{"formula": "Cl-covered Si(110)", "case": "neutral Sb atom on Si's site, 1.25 nm² cell", "xc": "HSE06-D3(BJ)//r2SCAN+rVV10", "remark": "r2SCAN+rVV10 missed its lab check; includes the strain of a crowded layer; its electronic state is in doubt", "E_seg (layer 6 → top layer), negative if favorable [eV]": 0.17, "ΔE_seg from layer 6 to layer 2, negative when the atom prefers layer 2 [eV]": 0.20, "total-energy difference E_3rd layer − E_6th layer [eV]": 0.09, "fourth-layer segregation energy, referenced to the sixth layer, negative if favourable [eV]": 0.02, "segregation energy from the sixth atomic layer to the top atomic layer, with that site's Cl gone to the gas as ½ Cl2 (negative if favourable) [eV]": 0.26}
{"formula": "H-covered Si(110)", "case": "neutral As atom on Si's site, 1.25 nm² cell", "xc": "r2SCAN+rVV10", "remark": "this method missed its lab check", "E_seg (layer 6 → top layer), negative if favorable [eV]": 0.43, "ΔE_seg from layer 6 to layer 2, negative when the atom prefers layer 2 [eV]": 0.11, "total-energy difference E_3rd layer − E_6th layer [eV]": 0.04, "fourth-layer segregation energy, referenced to the sixth layer, negative if favourable [eV]": 0.00, "segregation energy from the sixth atomic layer to the top atomic layer, with that site's H gone to the gas as ½ H2 (negative if favourable) [eV]": -0.95}
{"formula": "clean (10-10) face of InN", "case": "neutral O atom on N's site, 1.61 nm² cell", "xc": "RPBE//r2SCAN+rVV10", "remark": "r2SCAN+rVV10 missed its lab check", "E_seg (layer 6 → top layer), negative if favorable [eV]": -0.66, "ΔE_seg from layer 6 to layer 2, negative when the atom prefers layer 2 [eV]": 0.14, "total-energy difference E_3rd layer − E_6th layer [eV]": -0.24, "fourth-layer segregation energy, referenced to the sixth layer, negative if favourable [eV]": 0.00}
{"formula": "H-passivated Ge(110)", "case": "neutral As atom on Ge's site, 1.36 nm² cell", "xc": "HSE06-D3(BJ)//r2SCAN+rVV10", "remark": "r2SCAN+rVV10 missed its lab check", "E_seg (layer 6 → top layer), negative if favorable [eV]": 0.21, "ΔE_seg from layer 6 to layer 2, negative when the atom prefers layer 2 [eV]": 0.08, "total-energy difference E_3rd layer − E_6th layer [eV]": 0.03, "fourth-layer segregation energy, referenced to the sixth layer, negative if favourable [eV]": 0.00, "segregation energy from the sixth atomic layer to the top atomic layer, with that site's H gone to the gas as ½ H2 (negative if favourable) [eV]": -1.28}
{"formula": "H-passivated Si(110)", "case": "neutral Te atom on Si's site, 1.25 nm² cell", "xc": "rev-vdW-DF2//r2SCAN+rVV10", "remark": "r2SCAN+rVV10 missed its lab check", "E_seg (layer 6 → top layer), negative if favorable [eV]": 0.96, "total-energy difference E_3rd layer − E_6th layer [eV]": 0.05, "fourth-layer segregation energy, referenced to the sixth layer, negative if favourable [eV]": -0.02, "segregation energy from the sixth atomic layer to the top atomic layer, with that site's H gone to the gas as ½ H2 (negative if favourable) [eV]": -1.24}
{"formula": "clean GaN(10-10), strained by −3.0% in its plane", "case": "neutral Al atom on Ga's site, 1.24 nm² cell", "xc": "rev-vdW-DF2//r2SCAN+rVV10", "remark": "r2SCAN+rVV10 missed its lab check", "E_seg (layer 6 → top layer), negative if favorable [eV]": 0.40, "ΔE_seg from layer 6 to layer 2, negative when the atom prefers layer 2 [eV]": -0.05, "total-energy difference E_3rd layer − E_6th layer [eV]": 0.03, "fourth-layer segregation energy, referenced to the sixth layer, negative if favourable [eV]": 0.01}